{"formula": "Si at the fcc Cu Σ7(111) twist grain boundary", "case": "one impurity atom per 1.16 nm²", "xc": "DFT-r2SCAN", "remark": "only its sign was checked against measurements", "Rice-Wang change in the work of separation per solute atom (negative if embrittling) (solute at its most stable site on either fracture surface) [eV]": -0.35, "change in the work of separation per area (solute at its most stable site on either fracture surface) [J/m²]": -0.05}